r²SCAN predicts that the Ag2S3 (010) surface in #43 (12.3 Å film) has a conduction band minimum below the vacuum level of 3.85 eV. vdW-DF2 gives the Gd2Si2O7 (010) surface in #14 (16.5 Å film) a conduction band minimum below the vacuum level of 3.84 eV. HISS predicts that the (100) surface of Cs2CaI4 in I4/mmm (15.1 Å film) has a conduction band minimum below the vacuum level of 1.53 eV. PBEsol gives the MgAgCl3 (11-20) surface in #148 (13.0 Å film) a conduction band minimum below the vacuum level of 4.09 eV. HSE06 predicts that the LiAgSO4 (100) surface in #82 (7.6 Å film) has a conduction band minimum below the vacuum level of 3.19 eV. r²SCAN predicts that an ultrathin sheet of GeTe in #156 (3 layers) (remark: doubtful) has a conduction band minimum below the vacuum level of 4.37 eV. Measurements on GeTe (R3m) find an electron affinity of 4.2 eV (2e+20 carriers per cm³, from Al-Al2O3-GeTe junction, tunnelling). HISS+SOC gives the Hf2CN4 (10-11) surface in #164 (11.3 Å film) a conduction band minimum below the vacuum level of 2.30 eV. r²SCAN predicts that the (010) surface of Si3CSn2 in Cm (3.8 Å film) has a conduction band minimum below the vacuum level of 4.09 eV.